DFT results

* ordered Mg0.25Cd0.75S (space group P3m1, no. 156), ε = +3% along [0001], all other strain components zero: HSEsol calculated lowest direct bandgap 2.323 eV, strain energy 6.563 meV/atom, axial stress under uniaxial loading (tensile positive) 2.891 GPa